Relaxed structures from a DFT study of the Ge vacancy at the 90° Shockley partial in Ge (Fd-3m)

They can include metastable forms and reference structures, such as a clean host or a free molecule. Learned potentials proposed many of the starting structures, and made any amorphous part.

The defect in the dipole's cell (Ge575), relaxed in r2SCAN:
575
Lattice="19.6666 -19.7399 -0.006 21.9507 19.7399 -0.0039 0 0 16.0607" pbc="T T T"
Ge 17.163 -13.576 0.043
Ge 24.101 -13.554 0.037
Ge 19.48 -12.747 0.033
Ge 26.368 -12.681 0.026
Ge 12.452 -10.292 0.033
Ge 14.79 -9.456 -0.002
Ge 10.134 -6.044 0.048
Ge 34.395 6.939 0.05
Ge 27.413 9.458 0
Ge 29.753 10.288 0.034
Ge 22.713 12.744 0.03
Ge 18.095 13.576 0.021
Ge 25.024 13.567 0.043
Ge 21.928 -16.855 0.095
Ge 17.251 -16.041 0.08
Ge 7.802 -6.947 0.054
Ge 10.123 -3.519 0.069
Ge 33.183 -2.96 0.085
Ge 5.276 -2.868 0.11
Ge 39.515 -0.423 0.128
Ge 37.086 0.387 0.147
Ge 36.881 2.86 0.087
Ge 9.037 3.036 0.114
Ge 32.05 3.52 0.091
Ge 4.532 3.732 0.098
Ge 32.063 6.045 0.059
Ge 17.989 16.026 0.076
Ge 24.92 16.028 0.084
Ge 20.257 16.869 0.076
Ge 2.575 0.424 0.192
Ge 4.933 -0.408 0.263
Ge 9.486 0.656 0.546
Ge 32.647 -0.618 0.656
Ge 11.865 0.671 1.489
Ge 30.305 -0.658 1.595
Ge 16.455 -0.412 1.764
Ge 23.4 -0.403 1.845
Ge 18.819 0.415 1.829
Ge 25.752 0.431 1.805
Ge 29.775 -10.218 1.934
Ge 32.09 -7.082 1.928
Ge 25.226 -6.992 1.942
Ge 20.67 -6.161 1.941
Ge 27.525 -6.19 1.92
Ge 27.583 -3.755 1.89
Ge 20.786 -3.698 1.902
Ge 13.735 -3.629 1.898
Ge 29.885 -3.044 1.874
Ge 16.139 -2.862 1.892
Ge 23.122 -2.857 1.892
Ge 19.099 2.869 1.889
Ge 26.063 2.88 1.914
Ge 12.305 3.055 1.861
Ge 21.433 3.706 1.904
Ge 28.457 3.658 1.935
Ge 14.618 3.763 1.873
Ge 14.674 6.206 1.912
Ge 21.543 6.167 1.941
Ge 16.972 7.017 1.925
Ge 10.117 7.108 1.935
Ge 12.432 10.245 1.938
Ge 20.649 -13.568 2.047
Ge 15.987 -12.75 2.048
Ge 22.944 -12.735 2.037
Ge 15.969 -10.275 2.01
Ge 22.911 -10.279 1.993
Ge 18.299 -9.456 1.994
Ge 11.288 -9.428 2.045
Ge 25.203 -9.435 1.98
Ge 18.339 -6.989 1.952
Ge 11.306 -6.916 2.044
Ge 34.358 -6.23 2.013
Ge 13.666 -6.117 1.959
Ge 28.534 6.136 1.978
Ge 7.846 6.262 2.046
Ge 23.872 6.996 1.956
Ge 30.917 9.431 2.047
Ge 16.989 9.471 1.952
Ge 23.908 9.461 1.993
Ge 19.289 10.287 1.982
Ge 26.237 10.282 2.01
Ge 19.248 12.741 2.021
Ge 26.215 12.755 2.044
Ge 21.54 13.574 2.036
Ge 18.452 -16.855 2.093
Ge 20.749 -16.026 2.09
Ge 13.662 -13.589 2.067
Ge 6.591 -6.148 2.067
Ge 34.304 -3.799 2.068
Ge 6.512 -3.671 2.103
Ge 36.526 -2.884 2.099
Ge 8.83 -2.768 2.116
Ge 40.668 0.416 2.139
Ge 33.367 2.786 2.135
Ge 5.682 2.899 2.115
Ge 35.687 3.677 2.099
Ge 7.904 3.83 2.109
Ge 30.896 6.921 2.055
Ge 21.43 16.032 2.078
Ge 23.722 16.859 2.093
Ge 1.426 -0.422 2.168
Ge 36.137 -0.436 2.268
Ge 6.047 0.447 2.292
Ge 8.429 -0.323 2.481
Ge 33.774 0.357 2.536
Ge 12.933 -0.308 3.575
Ge 29.262 0.323 3.647
Ge 15.335 0.429 3.749
Ge 19.933 -0.416 3.849
Ge 26.873 -0.413 3.786
Ge 28.626 -9.442 3.945
Ge 28.632 -7.023 3.93
Ge 30.947 -6.318 3.925
Ge 24.117 -6.146 3.945
Ge 30.946 -3.917 3.896
Ge 17.289 -3.697 3.907
Ge 24.223 -3.687 3.909
Ge 19.651 -2.872 3.906
Ge 26.538 -2.861 3.888
Ge 12.564 -2.761 3.898
Ge 22.284 0.429 3.859
Ge 29.638 2.776 3.923
Ge 15.668 2.879 3.875
Ge 22.561 2.884 3.914
Ge 17.986 3.704 3.897
Ge 24.916 3.713 3.924
Ge 11.253 3.936 3.895
Ge 18.086 6.168 3.932
Ge 11.258 6.338 3.93
Ge 13.574 7.04 3.928
Ge 13.578 9.459 3.945
Ge 26.364 -12.688 4.042
Ge 19.461 -10.276 4.008
Ge 26.335 -10.254 3.993
Ge 14.794 -9.452 4.014
Ge 21.772 -9.447 3.996
Ge 14.828 -6.966 3.972
Ge 21.807 -6.985 3.956
Ge 17.183 -6.165 3.955
Ge 25.024 6.178 3.964
Ge 20.402 6.991 3.951
Ge 27.374 6.985 3.984
Ge 20.434 9.45 3.984
Ge 27.41 9.465 4.019
Ge 15.869 10.267 3.978
Ge 22.744 10.283 4.002
Ge 15.841 12.699 4.015
Ge 22.712 12.746 4.037
Ge 18.109 13.563 4.037
Ge 21.921 -16.857 4.106
Ge 17.278 -16.024 4.102
Ge 17.178 -13.562 4.062
Ge 24.096 -13.559 4.052
Ge 19.49 -12.739 4.051
Ge 12.455 -10.287 4.052
Ge 7.801 -6.946 4.073
Ge 10.134 -6.044 4.066
Ge 10.123 -3.518 4.087
Ge 33.166 -3.009 4.088
Ge 5.277 -2.867 4.118
Ge 36.921 2.877 4.118
Ge 9.034 3.032 4.129
Ge 32.079 3.525 4.11
Ge 4.526 3.727 4.11
Ge 32.07 6.046 4.076
Ge 34.404 6.947 4.07
Ge 29.753 10.287 4.055
Ge 25.023 13.569 4.053
Ge 18.014 16.015 4.092
Ge 24.922 16.031 4.092
Ge 20.279 16.862 4.102
Ge 39.622 -0.418 4.187
Ge 2.558 0.42 4.187
Ge 37.273 0.418 4.237
Ge 4.922 -0.408 4.264
Ge 32.72 -0.642 4.596
Ge 9.482 0.653 4.562
Ge 11.861 0.67 5.506
Ge 30.352 -0.651 5.561
Ge 16.458 -0.411 5.786
Ge 25.767 0.428 5.817
Ge 29.773 -10.223 5.95
Ge 32.089 -7.087 5.941
Ge 27.53 -6.181 5.933
Ge 20.781 -3.698 5.921
Ge 27.594 -3.742 5.899
Ge 13.736 -3.629 5.916
Ge 29.906 -3.037 5.885
Ge 16.141 -2.862 5.91
Ge 23.113 -2.855 5.913
Ge 23.41 -0.403 5.861
Ge 18.823 0.418 5.855
Ge 19.098 2.874 5.907
Ge 26.071 2.877 5.923
Ge 12.303 3.053 5.879
Ge 28.469 3.648 5.93
Ge 21.432 3.708 5.926
Ge 14.616 3.761 5.893
Ge 14.674 6.202 5.934
Ge 15.97 -10.277 6.027
Ge 22.914 -10.275 6.009
Ge 18.3 -9.456 6.012
Ge 25.206 -9.431 5.996
Ge 18.338 -6.99 5.97
Ge 25.23 -6.986 5.957
Ge 34.366 -6.255 6.021
Ge 20.668 -6.161 5.96
Ge 13.666 -6.118 5.976
Ge 28.538 6.129 5.984
Ge 21.54 6.17 5.959
Ge 16.977 7 5.95
Ge 23.869 6.999 5.975
Ge 10.115 7.103 5.95
Ge 17.002 9.444 5.982
Ge 23.904 9.465 6.01
Ge 12.43 10.24 5.951
Ge 19.297 10.275 5.997
Ge 26.233 10.286 6.028
Ge 19.267 12.725 6.031
Ge 18.471 -16.852 6.118
Ge 20.762 -16.02 6.111
Ge 13.666 -13.598 6.085
Ge 20.656 -13.563 6.065
Ge 15.99 -12.752 6.066
Ge 22.949 -12.731 6.055
Ge 11.288 -9.431 6.063
Ge 11.306 -6.916 6.062
Ge 6.585 -6.141 6.081
Ge 34.307 -3.829 6.062
Ge 6.505 -3.665 6.118
Ge 36.531 -2.905 6.099
Ge 8.825 -2.766 6.132
Ge 5.676 2.896 6.13
Ge 35.694 3.666 6.122
Ge 7.9 3.826 6.124
Ge 7.843 6.258 6.061
Ge 30.903 6.902 6.077
Ge 30.92 9.421 6.067
Ge 26.21 12.759 6.061
Ge 21.555 13.567 6.052
Ge 21.457 16.023 6.093
Ge 23.742 16.857 6.11
Ge 1.474 -0.42 6.201
Ge 40.749 0.427 6.183
Ge 33.378 2.759 6.156
Ge 36.181 -0.453 6.264
Ge 6.03 0.443 6.304
Ge 8.418 -0.322 6.495
Ge 33.818 0.321 6.509
Ge 12.929 -0.309 7.589
Ge 29.303 0.34 7.639
Ge 26.91 -0.411 7.791
Ge 15.329 0.428 7.764
Ge 28.634 -7.02 7.942
Ge 30.947 -6.315 7.936
Ge 30.962 -3.915 7.909
Ge 17.291 -3.697 7.927
Ge 24.23 -3.682 7.922
Ge 19.655 -2.87 7.928
Ge 26.547 -2.853 7.898
Ge 12.562 -2.761 7.913
Ge 19.954 -0.415 7.873
Ge 22.32 0.426 7.89
Ge 29.645 2.785 7.925
Ge 15.668 2.876 7.892
Ge 22.571 2.883 7.93
Ge 17.986 3.702 7.919
Ge 24.929 3.705 7.941
Ge 11.252 3.939 7.912
Ge 11.257 6.343 7.948
Ge 13.572 7.048 7.947
Ge 19.461 -10.278 8.025
Ge 26.338 -10.251 8.008
Ge 14.791 -9.459 8.031
Ge 21.774 -9.445 8.014
Ge 28.628 -9.438 7.959
Ge 14.827 -6.97 7.989
Ge 21.811 -6.984 7.973
Ge 17.182 -6.167 7.973
Ge 24.123 -6.141 7.962
Ge 18.089 6.163 7.957
Ge 25.027 6.173 7.978
Ge 20.401 6.994 7.971
Ge 27.379 6.975 7.996
Ge 13.575 9.472 7.966
Ge 20.434 9.453 8.006
Ge 27.41 9.46 8.031
Ge 15.872 10.264 7.996
Ge 22.745 10.284 8.022
Ge 15.852 12.697 8.026
Ge 18.125 13.545 8.039
Ge 21.926 -16.856 8.129
Ge 17.279 -16.031 8.123
Ge 17.177 -13.57 8.079
Ge 24.099 -13.557 8.069
Ge 19.49 -12.741 8.069
Ge 26.366 -12.686 8.058
Ge 12.453 -10.297 8.069
Ge 7.798 -6.941 8.084
Ge 10.132 -6.041 8.079
Ge 10.12 -3.516 8.101
Ge 33.195 -3.049 8.077
Ge 5.275 -2.866 8.142
Ge 36.925 2.852 8.138
Ge 9.032 3.035 8.145
Ge 4.53 3.729 8.13
Ge 32.078 6.009 8.102
Ge 34.4 6.929 8.086
Ge 29.749 10.295 8.063
Ge 22.713 12.745 8.061
Ge 25.023 13.57 8.075
Ge 18.045 15.988 8.077
Ge 24.92 16.031 8.118
Ge 20.299 16.857 8.105
Ge 39.647 -0.424 8.193
Ge 2.57 0.422 8.227
Ge 37.303 0.399 8.231
Ge 32.093 3.456 8.156
Ge 4.929 -0.407 8.297
Ge 32.811 -0.678 8.588
Ge 9.477 0.655 8.576
Ge 30.435 -0.616 9.545
Ge 11.858 0.67 9.519
Ge 16.454 -0.412 9.796
Ge 27.543 -6.163 9.944
Ge 20.793 -3.698 9.939
Ge 27.608 -3.726 9.907
Ge 13.733 -3.629 9.93
Ge 29.912 -2.984 9.875
Ge 16.137 -2.863 9.925
Ge 23.135 -2.854 9.935
Ge 23.469 -0.405 9.893
Ge 18.817 0.416 9.864
Ge 25.861 0.416 9.864
Ge 19.101 2.871 9.922
Ge 26.088 2.873 9.941
Ge 12.302 3.053 9.893
Ge 21.435 3.709 9.939
Ge 14.616 3.76 9.907
Ge 14.675 6.203 9.948
Ge 15.956 -10.301 10.042
Ge 22.92 -10.272 10.026
Ge 29.778 -10.206 9.967
Ge 18.29 -9.47 10.027
Ge 25.213 -9.423 10.012
Ge 32.092 -7.051 9.962
Ge 18.335 -6.998 9.985
Ge 25.242 -6.978 9.973
Ge 34.379 -6.26 10.034
Ge 20.67 -6.164 9.976
Ge 13.664 -6.117 9.99
Ge 28.482 3.636 9.951
Ge 28.542 6.122 9.999
Ge 21.542 6.171 9.975
Ge 16.975 7.007 9.97
Ge 23.872 6.997 9.989
Ge 10.118 7.115 9.968
Ge 16.997 9.455 10.007
Ge 23.906 9.463 10.026
Ge 12.43 10.264 9.974
Ge 19.294 10.282 10.019
Ge 26.235 10.282 10.043
Ge 18.466 -16.86 10.14
Ge 20.759 -16.023 10.13
Ge 13.632 -13.66 10.099
Ge 20.656 -13.565 10.083
Ge 15.965 -12.79 10.081
Ge 22.951 -12.729 10.072
Ge 11.287 -9.427 10.073
Ge 11.305 -6.914 10.075
Ge 6.587 -6.144 10.098
Ge 34.333 -3.831 10.076
Ge 6.507 -3.668 10.137
Ge 36.584 -2.946 10.08
Ge 8.826 -2.766 10.149
Ge 5.683 2.902 10.149
Ge 35.651 3.567 10.142
Ge 7.905 3.833 10.142
Ge 7.848 6.267 10.078
Ge 30.897 6.925 10.07
Ge 30.916 9.435 10.069
Ge 19.257 12.734 10.058
Ge 26.212 12.755 10.078
Ge 21.548 13.569 10.074
Ge 21.44 16.025 10.12
Ge 23.729 16.858 10.135
Ge 36.249 -0.512 10.241
Ge 1.454 -0.419 10.233
Ge 40.712 0.414 10.222
Ge 33.343 2.542 10.23
Ge 6.043 0.448 10.327
Ge 8.425 -0.322 10.515
Ge 33.857 -0.081 10.686
Ge 12.929 -0.309 11.602
Ge 29.535 0.313 11.736
Ge 27.051 -0.421 11.846
Ge 15.329 0.428 11.777
Ge 31.009 -6.159 11.947
Ge 17.29 -3.699 11.938
Ge 24.258 -3.677 11.944
Ge 31.077 -3.697 11.897
Ge 19.652 -2.872 11.938
Ge 26.591 -2.851 11.928
Ge 12.561 -2.761 11.928
Ge 33.285 -2.613 11.919
Ge 19.945 -0.417 11.875
Ge 22.304 0.426 11.882
Ge 15.668 2.877 11.906
Ge 22.572 2.882 11.941
Ge 17.987 3.702 11.932
Ge 11.254 3.939 11.926
Ge 19.458 -10.282 12.04
Ge 26.365 -10.215 12.022
Ge 14.791 -9.458 12.043
Ge 21.773 -9.445 12.027
Ge 28.661 -9.378 11.974
Ge 14.828 -6.969 12.001
Ge 21.817 -6.982 11.988
Ge 28.691 -6.937 11.954
Ge 17.181 -6.168 11.986
Ge 24.133 -6.137 11.978
Ge 29.662 2.789 11.955
Ge 24.932 3.706 11.951
Ge 18.089 6.163 11.972
Ge 25.029 6.173 11.992
Ge 11.258 6.343 11.962
Ge 13.573 7.046 11.959
Ge 20.402 6.995 11.986
Ge 27.382 6.973 12.01
Ge 13.575 9.47 11.976
Ge 20.434 9.455 12.024
Ge 27.413 9.457 12.046
Ge 15.863 10.281 12.02
Ge 22.745 10.283 12.038
Ge 21.933 -16.85 12.144
Ge 17.262 -16.044 12.138
Ge 17.165 -13.582 12.095
Ge 24.111 -13.541 12.084
Ge 19.481 -12.747 12.083
Ge 26.381 -12.659 12.073
Ge 12.455 -10.291 12.077
Ge 7.8 -6.946 12.1
Ge 10.132 -6.043 12.095
Ge 10.121 -3.518 12.116
Ge 32.065 3.545 12.104
Ge 4.539 3.74 12.146
Ge 32.072 6.062 12.079
Ge 34.4 6.939 12.091
Ge 29.752 10.289 12.079
Ge 15.831 12.722 12.062
Ge 22.712 12.745 12.077
Ge 18.111 13.556 12.076
Ge 25.023 13.568 12.09
Ge 18.007 15.998 12.121
Ge 24.919 16.029 12.134
Ge 20.272 16.855 12.137
Ge 5.275 -2.867 12.158
Ge 39.595 -0.431 12.246
Ge 2.573 0.426 12.243
Ge 36.906 2.824 12.153
Ge 9.035 3.035 12.16
Ge 4.931 -0.407 12.311
Ge 37.212 0.361 12.29
Ge 9.483 0.656 12.592
Ge 11.862 0.671 13.535
Ge 30.612 -0.509 13.812
Ge 16.454 -0.412 13.809
Ge 25.811 0.416 13.826
Ge 20.786 -3.701 13.948
Ge 27.689 -3.686 13.936
Ge 13.734 -3.63 13.943
Ge 16.138 -2.863 13.938
Ge 23.125 -2.857 13.939
Ge 30.023 -2.918 13.941
Ge 23.435 -0.406 13.877
Ge 18.818 0.415 13.874
Ge 19.101 2.87 13.934
Ge 12.304 3.054 13.908
Ge 21.435 3.708 13.95
Ge 14.617 3.761 13.921
Ge 22.926 -10.264 14.038
Ge 29.779 -10.201 13.977
Ge 18.288 -9.47 14.041
Ge 25.222 -9.41 14.026
Ge 18.333 -6.998 13.998
Ge 25.263 -6.959 13.987
Ge 32.082 -7.041 13.955
Ge 20.667 -6.166 13.988
Ge 13.665 -6.118 14.003
Ge 27.572 -6.133 13.966
Ge 34.318 -6.126 14.013
Ge 34.243 -3.637 14.011
Ge 26.082 2.87 13.953
Ge 28.479 3.637 13.97
Ge 28.542 6.122 14.014
Ge 14.675 6.204 13.962
Ge 21.543 6.17 13.988
Ge 16.975 7.007 13.984
Ge 23.873 6.997 14.002
Ge 10.12 7.119 13.978
Ge 16.995 9.456 14.019
Ge 23.907 9.462 14.041
Ge 12.431 10.273 13.972
Ge 19.292 10.283 14.037
Ge 18.466 -16.856 14.148
Ge 20.759 -16.019 14.141
Ge 13.625 -13.644 14.108
Ge 20.657 -13.561 14.094
Ge 15.959 -12.783 14.093
Ge 22.953 -12.723 14.084
Ge 15.955 -10.298 14.055
Ge 11.288 -9.43 14.087
Ge 11.306 -6.917 14.088
Ge 6.588 -6.145 14.113
Ge 36.522 -2.877 14.122
Ge 33.245 2.717 14.141
Ge 35.618 3.595 14.132
Ge 7.85 6.269 14.091
Ge 30.902 6.912 14.091
Ge 30.918 9.425 14.087
Ge 26.237 10.281 14.056
Ge 19.254 12.736 14.079
Ge 26.213 12.754 14.092
Ge 21.546 13.567 14.09
Ge 21.436 16.023 14.134
Ge 23.726 16.857 14.148
Ge 6.508 -3.669 14.151
Ge 8.828 -2.766 14.163
Ge 35.871 -0.486 14.218
Ge 1.457 -0.421 14.244
Ge 40.718 0.422 14.23
Ge 5.685 2.902 14.163
Ge 7.907 3.835 14.155
Ge 6.045 0.448 14.341
Ge 33.138 0.209 14.416
Ge 8.427 -0.322 14.529
Ge 12.932 -0.31 15.617
Ge 29.243 0.34 15.73
Ge 26.866 -0.416 15.845
Ge 15.331 0.427 15.791
Ge 24.238 -3.687 15.947
Ge 26.561 -2.862 15.927
Ge 12.563 -2.761 15.942
Ge 19.943 -0.417 15.887
Ge 22.302 0.426 15.89
Ge 15.669 2.876 15.92
Ge 17.987 3.7 15.945
Ge 11.255 3.942 15.94
Ge 26.342 -10.246 16.038
Ge 21.771 -9.449 16.039
Ge 28.632 -9.43 15.99
Ge 14.827 -6.969 16.015
Ge 21.811 -6.987 15.999
Ge 28.642 -7.01 15.977
Ge 30.956 -6.305 15.973
Ge 17.181 -6.167 16
Ge 24.124 -6.144 15.987
Ge 30.979 -3.904 15.959
Ge 17.289 -3.698 15.952
Ge 19.652 -2.872 15.95
Ge 29.615 2.783 15.996
Ge 22.568 2.881 15.954
Ge 24.927 3.706 15.962
Ge 18.09 6.161 15.984
Ge 25.029 6.173 16.005
Ge 11.259 6.346 15.974
Ge 20.403 6.993 16
Ge 27.381 6.974 16.025
Ge 13.573 7.055 15.969
Ge 13.572 9.48 15.983
Ge 20.435 9.452 16.037
Ge 15.851 10.316 16.007
Ge 15.807 12.771 16.03
Ge 19.457 -10.282 16.052
Ge 22.745 10.283 16.052
